Calculated properties

According to r2SCAN, lead at the Σ5 (310)[001] symmetric tilt grain boundary in fcc gold (substituting for Au 1.3 Å from the boundary plane, one solute atom per 0.54 nm²) (remark: this method missed its lab check) has a segregation energy from a substitutional site in bulk Au (negative if bound) of -0.65 eV.